Simulation summary

compound; case; method; remark; harmonic band position averaged over modes with intensities as weights [1/cm]; harmonic wavenumber with deuterium substituted for hydrogen [1/cm]
hydroxylated (101) face of α-cristobalite SiO2 with 4.9 OH nm⁻² present as single silanols; "band of the Hf-O stretch of OH bonded to Hf (mixed with the bend of OH bonded to Hf; the 3rd highest in wavenumber of 3 such; 2 modes per cell) at the reacting site before the step Hf-O-H* + GaMe3 → Hf-O-GaMe2* + CH4 (earlier: HfCl4 binds at O-H and loses Cl as HCl, then H2O replaces the grafted group's Cl with OH, releasing HCl (three times)), 1.6 nm² supercell"; r2SCAN+rVV10; such values missed their lab check in r2SCAN+rVV10; 546; 496